Calculated properties

According to SOGGA, cubic Mn<sub>2</sub>CoSi (space group F-43m, no. 216) has a theoretical energy gap of 0.00 eV.
According to HSE12, Ti4CoHg3 (space group P4/mmm) has a theoretical energy gap of 0.00 eV.
According to r2SCAN, monoclinic TaNbO<sub>5</sub> (space group Pm, no. 6) ((001) biaxial strain, ε<sub>∥</sub> = +2.4%, ε<sub>⊥</sub> = 0) has a theoretical energy gap of 1.86 eV.
At the WC level, cubic ZrRuFeSn (space group F-43m, no. 216) shows a theoretical energy gap of 0.00 eV.
According to BLYP, tetragonal MnCo<sub>2</sub>Sn (space group I4/mmm, no. 139) (remark: not the ground state) has a theoretical energy gap of 0.00 eV.
At the rVV10 level, C4H9NO4Se (space group Pc) (+1.6% biaxial strain in the (001) plane) shows a theoretical energy gap of 3.50 eV.
At the PBEsol level, orthorhombic Mn<sub>3</sub>SnN (space group Cmcm, no. 63) shows a theoretical energy gap of 0.00 eV.
At the optB88-vdW level, trigonal HfZr<sub>3</sub>STe<sub>7</sub> (space group P3m1, no. 156) ((0001) biaxial strain, ε<sub>∥</sub> = +1.6%, ε<sub>⊥</sub> = 0) shows a theoretical energy gap of 0.00 eV.
At the HSE06 level, Pb2CaNP (space group P4/mmm) shows a theoretical energy gap of 0.00 eV.
According to mBEEF, tetragonal CaInZnSi<sub>2</sub> (space group I-4m2, no. 119) has a theoretical energy gap of 0.00 eV.
According to rMS-RPBEl, orthorhombic Nb<sub>2</sub>Sn<sub>3</sub>Pb (space group Fdd2, no. 43) has a theoretical energy gap of 0.00 eV.
At the r2SCAN level, tetragonal TaVSi (space group P4/nmm, no. 129) shows a theoretical energy gap of 0.00 eV.